Simulation summary

At the HSE06 level, ThCdNAs in R-3m (+1.5% uniaxial strain along [11-20]) shows a theoretical electronic band gap of 1.1 eV.
According to HSE06, AgGa2AsSe2 in I-4m2, #119 has a theoretical electronic band gap of 0.9 eV.
According to optB86b-vdW, intermetallic RuPt2RhAl2 in P-4m2, #115 has a theoretical electronic band gap of 0.0 eV.
At the rev-vdW-DF2 level, HfSeH2 in R3m, #160 (-2.25% biaxial strain in the (0001) plane) (remark: doubtful: the gap is so narrow that the bands may be crossed or inverted) shows a theoretical electronic band gap of 0.1 eV.
According to rVV10, intermetallic MoCo in Pmma, #51 has a theoretical electronic band gap of 0.0 eV.
At the optPBE-vdW level, Sn2STeSe2 in Cm, #8 shows a theoretical electronic band gap of 0.9 eV.
According to WC, intermetallic Ti3Mo2Pd in P4/mmm, #123 has a theoretical electronic band gap of 0.0 eV.
According to HSE06, FrAgCu2Se2 in C2/m (-2% biaxial strain in the (010) plane) has a theoretical electronic band gap of 2.7 eV.